Q: What does r2SCAN on HSE06 geometries give for an osmium dopant on an aluminum site (Os_Al) in wurtzite AlN (charge -1, spin 1, about C3v symmetry, nucleus: N with 4 Al at 1.86 to 1.90 Å, 4.79 Å from the atom with the most spin, mean of 6 alike)?
A: The quadrupole coupling eQVzz/h of ¹⁴N is -0.41 MHz and the net spin on the atom (in its Voronoi cell) is 0.007 electrons.

Task: estimate the PBEsol on HSE06 geometries result for a nickel dopant on a boron site (Ni_B) in cubic BN in F-43m (charge 0, spin 3/2, about Td symmetry, nucleus: B with 4 N at 1.53 to 1.58 Å, 2.6 Å from the atom with the most spin, mean of 12 alike).
Answer: isotropic ¹¹B hyperfine coupling a -0.61 MHz, axial ¹¹B hyperfine coupling b (A∥ = a + 2b) 1.05 MHz and net spin on the atom (in its Voronoi cell) 0.008 electrons

Task: estimate the r2SCAN result for a Ga atom (bonded to 5 O at 1.82 to 2.18 Å) in amorphous phase of In-Ga-Zn-O with 3:2:1 cation stoichiometry (defect-free, quenched sample 7) (remark: such values missed their lab check; a learned potential made the glass).
Answer: quadrupole coupling C_Q of ⁷¹Ga -23.0 MHz and field-gradient asymmetry η 0.67

Q: What does detailed balance with unit sticking on r2SCAN+rVV10//rev-vdW-DF2 give for C6H6 adsorbed on Pt(111) (remark: the same calculation in rev-vdW-DF2 missed its lab check on binding energies)?
A: The log10 of the desorption rate constant in s⁻¹ (200 °C) is -9.1, the log10 of the desorption rate constant in s⁻¹ (300 °C) is -4.4 and the log10 of the desorption rate constant in s⁻¹ (400 °C) is -1.1.

Q: What does PBEsol give for a tantalum interstitial defect (Ta_i) in m-ZrO2 (in the lowest form on its migration path) (remark: a rival form or path lies close; not checked against measurements)?
A: The relaxation volume (charge +2, Fermi level at the valence band top) is 15.3 Å³ and the relaxation volume (charge +2, Fermi level at the conduction band bottom) is 17.2 Å³.

Q: What does r2SCAN give for an O atom (neighbours Zn at 1.86 Å (which has 3 O), In at 2.07 Å (4 O), In at 2.11 Å (5 O); 2.5 Å from the defect) at an O vacancy holding one H (charge +1; as H on metal; the missing O was bonded to 3 In and 1 Ga; nearest metals Ga at 1.7 Å, In at 2.4 Å, In at 2.4 Å, In at 2.8 Å and Zn at 3.5 Å) in amorphous In-Ga-Zn oxide (In:Ga:Zn = 5:1:6) (remark: such values missed their lab check; a learned potential made the glass)?
A: The quadrupole coupling C_Q of ¹⁷O is 4.31 MHz and the field-gradient asymmetry η is 0.15.

Task: estimate the rev-vdW-DF2 result for an ordered monolayer of the sulfonic acid C6H6O3S (R-SO3H → RSO3* + ½ H2, R = phenyl) on clean Co(0001) (3.17 molecules per nm², 1 per cell) (remark: this kind of calculation missed its lab check; such tilts were far too large).
Answer: tilt of the tails from the surface normal 64 degrees

Task: estimate the RPBE//rev-vdW-DF2 result for the reaction Ir(hfac)(CO)2* → Ir(hfac)(CO)* + CO* on Ir(211) precovered with 7.7 O per nm² (1.82 nm² cell, hfac: hexafluoroacetylacetonate) (remark: the barrier may be far too high, as the path may not begin at the reactant's lowest pose).
Answer: energy of the transition state relative to the gas-phase reactant 2.12 eV